Simulation summary

According to HSE06 on r2SCAN geometries, an O atom (neighbours Ga at 1.88 Å (which has 4 O), Zn at 2.11 Å (5 O), In at 2.19 Å (5 O), In at 2.19 Å (4 O); 4.16 Å from the defect) at an O vacancy holding one H (charge 0; as H on metal; the missing O was bonded to 2 In and 1 Zn; nearest metals In at 2.0 Å, Zn at 2.1 Å, In at 2.6 Å, Ga at 3.2 Å and Ga at 3.3 Å) in a-InGaZnO4 model prepared by cooling at 270 K/ps (remark: a learned potential made the glass; it may ionize in a larger cell; this form is never the stable one in HSE06) has a s-orbital spin population in the atom's PAW sphere of 0.011 electrons and a p-projected spin density integrated over the atomic PAW sphere of 0.045 electrons.